A neutral Se vacancy (site 1 of 3) in TiPt2Se6 (P-3m1) (36-atom cell, from the pure elements) was studied in rev-vdW-DF2 (remark: doubtful: it includes the strain energy of another functional's geometry), where its E_f equals 1.86 eV.